Al2CaLaSi2 (space group P-3m1, #164) by r2SCAN -> energy of formation -0.56 eV per atom
rock-salt mercuric oxide (space group Fm-3m, #225) by r2SCAN+D3(BJ) -> energy of formation -0.29 eV per atom [measured: HgO (Pnma): formation enthalpy = -21.6 kcal/mol (291 K)]